Simulation summary

The reaction N-H* + HfCl4 → N-HfCl3* + HCl at a full inhibitor layer of butanethiol (bound by BuSH + NH2* → C4H9S* + NH3; 3.8 per nm²), less one molecule per cell, on aminated monoclinic HfO2(001), with 3.8 bridging NH2 and 3.8 bridging OH per nm² (1.06 nm² cell) was studied in rev-vdW-DF2//r²SCAN+rVV10 (remark: not checked against measurements; an unconfirmed saddle; the slab has a lower form), where its transition-state energy (relative to the separated reactants) equals 0.37 eV, its activation barrier (from the adsorbed state) equals 2.11 eV and its shift of the transition-state energy by the inhibitor (inhibited less uninhibited surface, each at its best site) equals 0.87 eV. The reaction Mo(NtBu)2(NMe2)2 → Mo(NtBu)2(NMe2)* + NMe2* (Mo(NtBu)2(NMe2)2 = bis(tert-butylimido)bis(dimethylamido)molybdenum) at a full inhibitor layer of aniline (bound by aniline → C6H6N* + ½ H2; 2.7 per nm²), less one molecule per cell, on clean W(110) (1.48 nm² cell) was studied in rev-vdW-DF2//r²SCAN+rVV10 (remark: not checked against measurements; an unconfirmed saddle), where its transition-state energy (relative to the separated reactants) equals 0.13 eV, its activation barrier (from the adsorbed state) equals 1.17 eV and its shift of the transition-state energy by the inhibitor (inhibited less uninhibited surface, each at its best site) equals 4.88 eV. Within HSE06-D3(BJ)//r²SCAN+rVV10, the reaction O-H* + MoO2Cl2 → O-MoO2Cl* + HCl at a full inhibitor layer of (dimethylamino)dimethyl(3,3,3-trifluoropropyl)silane (bound by SiMe2(C2H4CF3)(NMe2) + H* → SiC5H10F3* + C2H7N; 1.8 per nm²), less one molecule per cell, on a-Al₂O₃ slab with 7.2 surface OH per nm² (1.11 nm² cell) (remark: not checked against measurements; one patch of a glass that a learned potential made; the slab has a lower form) is found to have a transition-state energy (relative to the separated reactants) of -0.73 eV, an activation barrier (from the adsorbed state) of 0.88 eV, a reaction energy (from the separated reactants to the adsorbed products) of -1.03 eV and a reaction energy (from the separated reactants to the separated products) of -0.87 eV. The reaction Ru(tmm)(CO)3 → Ru(tmm)(CO)2* + CO* (Ru(tmm)(CO)3 = tricarbonyl(trimethylenemethane)ruthenium) at a full inhibitor layer of 1,3-dimethylimidazol-2-ylidene (bound by IMe → C5H7N2* + ½ H2; 3.4 per nm²), less one molecule per cell, on clean TiN (100) facet (1.78 nm² cell) was studied in r²SCAN+rVV10 (remark: not checked against measurements; a higher saddle may lie on the way; an unconfirmed saddle; its electronic state is in doubt), where its transition-state energy (relative to the separated reactants) equals 0.65 eV, its activation barrier (from the adsorbed state) equals 1.48 eV and its shift of the transition-state energy by the inhibitor (inhibited less uninhibited surface, each at its best site) equals 1.42 eV. Within rev-vdW-DF2//r²SCAN+rVV10, the reaction Ru(tmm)(CO)3 → Ru(tmm)(CO)2* + CO* (Ru(tmm)(CO)3 = tricarbonyl(trimethylenemethane)ruthenium) at a full inhibitor layer of acetone (bound by acetone → C3H5O* + ½ H2; 4.4 per nm²) on bare Ru(0001) (1.57 nm² cell) (remark: not checked against measurements; the inhibitors move aside, over an unknown barrier; the top may be a constrained point on the way into the layer) is found to have a transition-state energy (relative to the separated reactants) of -0.01 eV and a shift of the transition-state energy by the inhibitor (inhibited less uninhibited surface, each at its best site) of 3.32 eV. The reaction Ru(tmm)(CO)3 → Ru(tmm)(CO)2* + CO (Ru(tmm)(CO)3 = tricarbonyl(trimethylenemethane)ruthenium) at a full inhibitor layer of butanethiol (bound by BuSH + OH* → C4H9S* + H2O; 5.8 per nm²) on hydroxylated hexagonal La₂O₃(0001) (10.0 OH/nm²) (1.20 nm² cell) was studied in rev-vdW-DF2//r²SCAN+rVV10 (remark: not checked against measurements; from a constrained structure, not a true saddle; the slab has a lower form; the surface has many forms, and lower ones may exist), where its transition-state energy (relative to the separated reactants) equals 8.15 eV, its activation barrier (from the adsorbed state) equals 8.42 eV and its shift of the transition-state energy by the inhibitor (inhibited less uninhibited surface, each at its best site) equals 7.14 eV. The reaction [C4H9S]* + Si(OH)(OtBu)3 → OH* + [C4H9S]Si(OtBu)3 (Si(OH)(OtBu)3 = tris(tert-butoxy)(hydroxy)silane) at a full inhibitor layer of butanethiol (bound by BuSH → C4H9S* + ½ H2; 6.1 per nm²) on clean Cu(111) (1.48 nm² cell) was studied in optB88-vdW//r²SCAN+rVV10 (remark: not checked against measurements; a surface atom is drawn up, over an unknown barrier; an inhibitor lifts off the surface, over an unknown barrier; from a constrained structure, not a true saddle), where its transition-state energy (relative to the separated reactants) equals 3.59 eV and its activation barrier (from the adsorbed state) equals 4.41 eV. The reaction O-H* + Ru(EtCp)2 → O-Ru(EtCp)* + EtCpH (Ru(EtCp)2 = bis(ethylcyclopentadienyl)ruthenium) at a full inhibitor layer of phenylphosphonic acid (bound by PhPO3H2 + OH* → PC6H6O3* + H2O; 3.4 per nm²) on a-SiO₂ slab with 4.1 surface OH per nm² (1.45 nm² cell) was studied in rev-vdW-DF2//r²SCAN+rVV10 (remark: not checked against measurements; a structure isn't fully relaxed; from a constrained structure, not a true saddle; one patch of a glass that a learned potential made; the slab has a lower form), where its transition-state energy (relative to the separated reactants) equals 9.72 eV and its activation barrier (from the adsorbed state) equals 10.34 eV. The reaction [C4H9S]* + MoO2Cl2 → Cl* + [C4H9S]MoO2Cl* at a full inhibitor layer of butanethiol (bound by BuSH → C4H9S* + ½ H2; 5.9 per nm²), less one molecule per cell, on clean Mo(110) (1.54 nm² cell) was studied in r²SCAN+rVV10 (remark: not checked against measurements; the top may be a constrained point on the way into the layer; the top of the way in, as none of the reaction's own was located), where its transition-state energy (relative to the separated reactants) equals -0.23 eV. Within rev-vdW-DF2//r²SCAN+rVV10, the reaction [C2H5O]* + Ru(tmm)(CO)3 → [C2H5O]Ru(tmm)(CO)2* + CO (Ru(tmm)(CO)3 = tricarbonyl(trimethylenemethane)ruthenium) at a full inhibitor layer of ethanol (bound by EtOH + OH* → C2H5O* + H2O; 3.4 per nm²), less one molecule per cell, on amorphous MoO₃ with 4.1 × 10¹⁴ OH/cm² (model of Mo native oxide) (1.46 nm² cell) (remark: not checked against measurements; from a constrained structure, not a true saddle; one patch of a glass that a learned potential made) is found to have a transition-state energy (relative to the separated reactants) of 1.34 eV and an activation barrier (from the adsorbed state) of 1.91 eV.